Simulation summary

Within r2SCAN meta-GGA, B2 RuAl (uniaxial strain ε = -4.5% along [001]) is found to have an average DOS within approximately ±0.2 eV of the Fermi level of 0.696 states/eV per atom, a mean Fermi speed of 6.131 10⁵ m/s, a strain energy of 23.77 meV atom⁻¹ and a tension-positive uniaxial stress of -13.17 GPa.
Within PBE+D3(BJ), InVTe$_{4}$ (space group P2/m) is found to have an average DOS within approximately ±0.2 eV of the Fermi level of 0.763 states/eV per atom, a spin polarisation of the electronic states near the Fermi level of 11.94 % and a highest spin moment of any atom of 0.991 μ_B.
Within vdW-DF-cx, CdI2-type PtSe$_{2}$ (uniaxial strain ε = +2.4% along [1$\bar{1}$00]) is found to have an average DOS within approximately ±0.2 eV of the Fermi level of 0.245 states/eV per atom.
Within DFT (PBE), Cd2SSe (space group P4/mmm) (at 2 GPa) (remark: doubtful) is found to have an average DOS within approximately ±0.2 eV of the Fermi level of 0.077 states/eV per atom.
HfCoSi (space group F$\bar{4}$3m) was studied in revTPSS, where its average DOS within approximately ±0.2 eV of the Fermi level equals 1.174 states/eV per atom, its mean Fermi speed equals 1.897 10⁵ m/s, its spin polarisation of the electronic states near the Fermi level equals -40.24 % and its highest spin moment of any atom equals 0.561 μ_B.
Within DFT (PBE), HfTaW (space group Imma) (in the unit cell of HfVW) is found to have an average DOS within approximately ±0.2 eV of the Fermi level of 0.857 states/eV per atom.
Within DFT-LDA, SiGa (space group I$\bar{4}$m2) is found to have an average DOS within approximately ±0.2 eV of the Fermi level of 0.422 states/eV per atom and a mean Fermi speed of 11.73 10⁵ m/s.
Within LDA (VWN), NbMo$_{2}$ (space group Fmmm) is found to have an average DOS within approximately ±0.2 eV of the Fermi level of 0.555 states/eV per atom and a mean Fermi speed of 7.584 10⁵ m/s.
Within DFT (PBE), Sr$_{2}$RuNbO$_{6}$ (space group I4/m) (+1.6% equibiaxial strain in (001)) is found to have an average DOS within approximately ±0.2 eV of the Fermi level of 0.337 states/eV per atom, a spin polarisation of the electronic states near the Fermi level of -74.95 % and a highest spin moment of any atom of 0.718 μ_B.
TiW$_{4}$Ru$_{5}$ (space group P4/mmm) was studied in DFT-LDA, where its average DOS within approximately ±0.2 eV of the Fermi level equals 0.860 states/eV per atom.
Within r2SCAN meta-GGA, AuAlPI (space group R3m) (in the unit cell of AuAlPBr) is found to have an average DOS within approximately ±0.2 eV of the Fermi level of 0.334 states/eV per atom and a mean Fermi speed of 4.765 10⁵ m/s.
NaCl-type HgS (P = 6 GPa) was studied in DFT (PBEsol), where its average DOS within approximately ±0.2 eV of the Fermi level equals 0.450 states/eV per atom and its mean Fermi speed equals 5.881 10⁵ m/s.
ZrSnTe$_{4}$ (space group P$\bar{4}$m2) was studied in LAK, where its average DOS within approximately ±0.2 eV of the Fermi level equals 0.429 states/eV per atom.
Hf$_{2}$ZrNiSi$_{4}$ (space group Pm) was studied in LAK, where its average DOS within approximately ±0.2 eV of the Fermi level equals 0.467 states/eV per atom.
Within r2SCAN+rVV10, ordered Mg$_{0.25}$Cd$_{0.25}$Zn$_{0.5}$O (space group P4mm) (in the unit cell of MgCdSn$_{2}$O$_{4}$) is found to have an average DOS within approximately ±0.2 eV of the Fermi level of 0.079 states/eV per atom.
Within DFT (PBEsol), InGa$_{2}$N$_{2}$As (space group P3m1) (-1% equibiaxial strain in (11$\bar{2}$0)) is found to have an average DOS within approximately ±0.2 eV of the Fermi level of 0.114 states/eV per atom, a strain energy of 2.034 meV atom⁻¹ and a half-trace of the in-plane stress tensor (compression negative) of -2.083 GPa.
Within DFT-LDA, BaNbAg$_{2}$Sb$_{4}$ (space group P4mm) is found to have an average DOS within approximately ±0.2 eV of the Fermi level of 0.382 states/eV per atom.
bcc In was studied in LAK, where its average DOS within approximately ±0.2 eV of the Fermi level equals 0.482 states/eV per atom, its mean Fermi speed equals 14.59 10⁵ m/s, its elastic stiffness c11 equals 17.75 GPa, its elastic stiffness c12 equals 17.29 GPa and its elastic stiffness c44 equals -2.95 GPa.
Within revPBE, W$_{2}$In$_{2}$BC (space group Amm2) is found to have an average DOS within approximately ±0.2 eV of the Fermi level of 0.454 states/eV per atom.
CdFeO$_{2}$ (space group P4/mmm) was studied in LAK, where its average DOS within approximately ±0.2 eV of the Fermi level equals 0.247 states/eV per atom, its mean Fermi speed equals 4.031 10⁵ m/s, its spin polarisation of the electronic states near the Fermi level equals -53.48 % and its highest spin moment of any atom equals 3.588 μ_B.
Within RPBE, CrNiBAs (space group Pm) (P = 6 GPa) is found to have an average DOS within approximately ±0.2 eV of the Fermi level of 0.602 states/eV per atom.
Within DFT (PBEsol), AgCdN (space group P63/mmc) (remark: doubtful) is found to have an average DOS within approximately ±0.2 eV of the Fermi level of 0.160 states/eV per atom.
Within AM05, WAl2 (space group Cmmm) is found to have an average DOS within approximately ±0.2 eV of the Fermi level of 0.637 states/eV per atom.
MnTaP$_{2}$ (space group P$\bar{3}$m1) was studied in DFT (PBE), where its average DOS within approximately ±0.2 eV of the Fermi level equals 0.523 states/eV per atom, its mean Fermi speed equals 3.333 10⁵ m/s, its spin polarisation of the electronic states near the Fermi level equals -15.57 % and its highest spin moment of any atom equals 2.075 μ_B.